Simulation summary

Q: What does HSE06 give for rhombohedral Nb2PbO6 (R3m)?
A: The total magnetic moment per atom is 0.00 Bohr magnetons per atom.

Task: estimate the r2SCAN result for AcP (Fm-3m).
Answer: total magnetic moment per atom 0.00 Bohr magnetons per atom

Q: What does r2SCANh give for Ruddlesden-Popper ZrBa2O4 (I4/mmm)?
A: The total magnetic moment per atom is 0.00 Bohr magnetons per atom.

Q: What does HSE06 give for MgCN2 (R-3m)?
A: The total magnetic moment per atom is 0.00 Bohr magnetons per atom.

Q: What does r2SCAN give for LiNbN2 (Pnma)?
A: The total magnetic moment per atom is 0.00 Bohr magnetons per atom.

Q: What does r2SCAN+rVV10 give for ordered Mg0.75Hg0.25Se (I-42m)?
A: The total magnetic moment per atom is 0.00 Bohr magnetons per atom.

Q: What does r2SCAN give for Ba11(CN2)2N6 (P42/mnm)?
A: The total magnetic moment per atom is 0.00 Bohr magnetons per atom.

Q: What does r2SCAN give for Mg7SiN6 (Ibam)?
A: The total magnetic moment per atom is 0.00 Bohr magnetons per atom.

Q: What does r2SCAN give for Ir2Bi5O12 (C2/m)?
A: The total magnetic moment per atom is 0.00 Bohr magnetons per atom.

Q: What does r2SCANh give for Y2Te4O11 (C2/c)?
A: The total magnetic moment per atom is 0.00 Bohr magnetons per atom.

Q: What does r2SCAN+rVV10 give for ZnB2C8N8 (P-3m1)?
A: The total magnetic moment per atom is 0.00 Bohr magnetons per atom.

Q: What does r2SCAN give for TiScN2 (C2/m)?
A: The total magnetic moment per atom is 0.00 Bohr magnetons per atom.

Q: What does r2SCAN give for Tl3BS3 (P21/m)?
A: The total magnetic moment per atom is 0.00 Bohr magnetons per atom.

Task: estimate the r2SCAN+rVV10 result for alpha-SnS.
Answer: total magnetic moment per atom 0.00 Bohr magnetons per atom

Task: estimate the r2SCAN result for Sn2AuPtBa (P4/nmm).
Answer: total magnetic moment per atom 0.00 Bohr magnetons per atom

Task: estimate the r2SCAN result for Sc2Sr2Ge2O (I4/mmm).
Answer: total magnetic moment per atom 0.00 Bohr magnetons per atom

Q: What does PBEsol give for AlZnSbTe (R3m)?
A: The total magnetic moment per atom is 0.00 Bohr magnetons per atom.

Q: What does r2SCAN+rVV10 give for HoCsTe2 (P63/mmc) (remark: 4f moments left out)?
A: The total magnetic moment per atom is 0.00 Bohr magnetons per atom.

Task: estimate the PBEsol result for GaPO4 (F-43m).
Answer: total magnetic moment per atom 0.00 Bohr magnetons per atom

Task: estimate the r2SCAN+rVV10 result for TiAg3Te4 (P-43m).
Answer: total magnetic moment per atom 0.00 Bohr magnetons per atom

Task: estimate the HSE06 result for SnS2 (Fd-3m).
Answer: total magnetic moment per atom 0.00 Bohr magnetons per atom

Task: estimate the r2SCAN result for Ag2B2SeS3 (C2).
Answer: total magnetic moment per atom 0.00 Bohr magnetons per atom

Q: What does HSE06 give for InLaBaO4 (Pca21)?
A: The total magnetic moment per atom is 0.00 Bohr magnetons per atom.

Q: What does r2SCAN+U give for brannerite-type V2CuO6 (C2/m)?
A: The total magnetic moment per atom is 0.00 Bohr magnetons per atom.